DFT results

Compound; Symmetry; System; Method; Remark; Result
trigonal Sr6PdNi; P-31c, No. 163; neutral Ni-on-Pd antisite, 32-atom cell; optB88-vdW; doubtful; "net spin magnetic moment per cell 0.106 μ_B; maximum atom-resolved spin moment 0.004 μ_B"
rhombohedral Na2ScAgCl6; R3, No. 146; neutral Cl interstitial, 30-atom cell; r²SCAN; -; "net spin magnetic moment per cell 1 μ_B; maximum atom-resolved spin moment 0.284 μ_B"
triclinic CrSi4P4; P1, No. 1; S-for-P substitution (site 1 of 4), 1 in 16; HSE06; -; "net spin magnetic moment per cell 7.001 μ_B; maximum atom-resolved spin moment 2.431 μ_B"
In2AsSb; Pmc21; neutral Sb vacancy, 32-atom cell; LDA; doubtful; "net spin magnetic moment per cell 0.000 μ_B; maximum atom-resolved spin moment 0.000 μ_B"
pyrochlore-type indium disilicate; -; As-for-O substitution (4-fold site), 1 in 28; r2SCAN+D3(BJ); -; "net spin magnetic moment per cell 1 μ_B; maximum atom-resolved spin moment 0.215 μ_B"
triclinic Pb4S3Se; P-1, No. 2; As-for-Se substitution, 1 in 4; LDA; doubtful; "net spin magnetic moment per cell 0.000 μ_B; maximum atom-resolved spin moment 0.000 μ_B"
cubic Ba2TiSnO6; Fm-3m, No. 225; neutral Ti vacancy defect, 40-atom cell; MGGAC; -; "net spin magnetic moment per cell 3.956 μ_B; maximum atom-resolved spin moment 0.351 μ_B"
orthorhombic germanium oxide; Ama2, No. 40; In-for-Ge substitution, 1 in 12; r2SCAN+rVV10; -; "net spin magnetic moment per cell 1 μ_B; maximum atom-resolved spin moment 0.760 μ_B"
orthorhombic silver tetraiodozincate; Pmn2_1, No. 31; Fe-for-Zn substitution, 1 in 4; GGA-PBEsol; -; "net spin magnetic moment per cell 4 μ_B; maximum atom-resolved spin moment 3.270 μ_B"
YSc5InN7; Cm; neutral Sc vacancy (site 4 of 5), 28-atom cell; GGA-PBEsol; doubtful; "net spin magnetic moment per cell 0.289 μ_B; maximum atom-resolved spin moment 0.074 μ_B"
Co3CuAl3; R3m; Hg substituting for Al (next to 6 Al and 6 Co), 8.33% Hg; GGA-PBEsol; doubtful: the result may have an error that comes from the set-up or the analysis; net spin magnetic moment per cell 14.28 μ_B
HgO; P3221; Ni substituting for Hg, 1 in 12; rVV10; -; "net spin magnetic moment per cell 2 μ_B; maximum atom-resolved spin moment 1.453 μ_B"
LiZnCl3; -; neutral Cl vacancy defect (2-fold site) in a sheet, 40-atom cell; r²SCAN; -; "net spin magnetic moment per cell 1 μ_B; maximum atom-resolved spin moment 0.107 μ_B"
monoclinic KCrC4H4O10; C2/m, No. 12; neutral H vacancy defect, 40-atom cell; GGA-PBEsol; -; "net spin magnetic moment per cell 5 μ_B; maximum atom-resolved spin moment 2.408 μ_B"
monoclinic strontium stannate; P2_1/m, No. 11; P-for-O substitution (site 2 of 3), 1 in 18; r²SCAN; -; "net spin magnetic moment per cell 1 μ_B; maximum atom-resolved spin moment 0.491 μ_B"
ceria (cerium(IV) oxide); Fm-3m, No. 225; C-for-O substitution, 6.25% C; GGA-PBEsol; -; net spin magnetic moment per cell 2 μ_B
In5Ga3Te2Se6; P1; Bi substituting for Se (site 3 of 6), 1 in 12; TASK; doubtful; "net spin magnetic moment per cell 0.333 μ_B; maximum atom-resolved spin moment 0.081 μ_B"
tetragonal hafnium dioxide; -; vanadium-for-Hf substitution, 25% V; optB86b-vdW+U+SOC; -; "net spin magnetic moment per cell 1 μ_B; maximum atom-resolved spin moment 0.966 μ_B; highest atom-resolved orbital moment mL in absolute value 0.002 μ_B"
FeGe2; P42/mnm; neutral Ge vacancy, 24-atom cell; AM05; doubtful: the moment doesn't fit the electron count, so bands are partly filled on this k-mesh; "net spin magnetic moment per cell 1.316 μ_B; maximum atom-resolved spin moment 0.865 μ_B"
monoclinic Al5P2As2Sb; Cm, No. 8; Ge-for-Al substitution (next to 1 As and 3 P), 1 in 15; r²SCAN; doubtful; "net spin magnetic moment per cell 0.251 μ_B; maximum atom-resolved spin moment 0.037 μ_B"
orthorhombic indium monosulfide; Pnnm, No. 58; Ti-for-In substitution, 25% Ti; r2SCAN+SOC; -; "net spin magnetic moment per cell 0.997 μ_B; maximum atom-resolved spin moment 0.822 μ_B; highest atom-resolved orbital moment mL in absolute value 0.015 μ_B"
Ga5Al2As4Sb3; P1; neutral Sb-on-Ga antisite (site 5 of 5), 42-atom cell; r²SCAN; doubtful; "net spin magnetic moment per cell 0.181 μ_B; maximum atom-resolved spin moment 0.016 μ_B"
orthorhombic tungstic oxide; Pbcn, No. 60; Fe-for-W substitution, 1 in 8; r²SCAN; -; "net spin magnetic moment per cell 2 μ_B; maximum atom-resolved spin moment 1.860 μ_B"
monoclinic TiMnO4; P2_1/c, No. 14; neutral Mn vacancy defect, 36-atom cell; r2SCAN+rVV10; -; "net spin magnetic moment per cell 0.998 μ_B; maximum atom-resolved spin moment 2.501 μ_B"
tetragonal GaAl2N3; P4/nmm, No. 129; neutral N interstitial, 48-atom cell; r2SCAN+D4; doubtful; "net spin magnetic moment per cell 0.500 μ_B; maximum atom-resolved spin moment 0.155 μ_B"
chalcopyrite CuGaTe2; I-42d; Ti substituting for Cu, 1 in 8; LDA; doubtful: the moment doesn't fit the electron count, so bands are partly filled on this k-mesh; "net spin magnetic moment per cell 2.184 μ_B; maximum atom-resolved spin moment 1.805 μ_B"
tetragonal Rh3Ni; I4/mmm, No. 139; neutral Rh vacancy defect (site 1 of 2), 32-atom cell; HISS; doubtful; net spin magnetic moment per cell 26.46 μ_B
rhombohedral KNa2YI6; R3, No. 146; neutral I vacancy defect (site 1 of 2), 30-atom cell; LDA; -; "net spin magnetic moment per cell 1.001 μ_B; maximum atom-resolved spin moment 0.240 μ_B"
scheelite hafnium germanate; -; Zn-for-Ge substitution, 1 in 4; r2SCAN+rVV10; -; "net spin magnetic moment per cell 2 μ_B; maximum atom-resolved spin moment 0.329 μ_B"
triclinic Cu2ZrSTe2; P-1, No. 2; neutral Zr-on-Cu antisite (next to 1 Cu, 2 S, 2 Te and 2 Zr), 24-atom cell; AK13; -; "net spin magnetic moment per cell 1 μ_B; maximum atom-resolved spin moment 0.321 μ_B"
KV5S8; C2/m; neutral V vacancy (site 3 of 3), 28-atom cell; HSE06; -; "net spin magnetic moment per cell 15 μ_B; maximum atom-resolved spin moment 1.857 μ_B"
tetragonal MgCdSe2; P-4m2, No. 115; As-for-Se substitution, 1 in 16; WC; -; "net spin magnetic moment per cell 1 μ_B; maximum atom-resolved spin moment 0.457 μ_B"